Within HSE, a (20-1)-oriented Nb2Mg3O8 surface (C2/m) (top layer O, then Nb, from the bulk band edges) is found to have an electron affinity χ of 3.99 eV.
a (010)-oriented CdHgTe2 surface (Pmn2_1) (top layer half a plane of HgTe, then CdTe, from the bulk band edges) was studied in r²SCAN+rVV10, where its electron affinity χ equals 5.21 eV.
Within r²SCAN, the (001) surface of Ba3Ga3N5 (C2/c) (ending in half a plane of Ba over N, from the bulk band edges) (remark: The ionisation energy lies outside the usual range, so it may be wrong) is found to have an electron affinity χ of -0.32 eV.
a (201)-oriented PdMg2O4 surface (Cmmm) (top layer O, then Mg2PdO2, from the bulk band edges) was studied in HSE, where its electron affinity χ equals 3.67 eV.
The (001) surface of Sr2V2O7 (P-1) (ending in O over O and SrO, from the bulk band edges) was studied in r²SCAN, where its electron affinity χ equals 3.46 eV.
a (010)-oriented Zn3Te2Se surface (Cc) (top layer Zn2TeSe, then Zn, from the bulk band edges) was studied in HSE, where its electron affinity χ equals 3.52 eV.
The (010) surface of Cu2CdGeSeS3 (Cm) (ending in CuS over CdGeSeS, from the bulk band edges) was studied in r²SCAN, where its electron affinity χ equals 4.91 eV.
Within HSE, a (001)-oriented double perovskite UNiSr2O6 surface (top layer Sr2O2, then 2 O, from the bulk band edges) is found to have an electron affinity χ of 1.27 eV.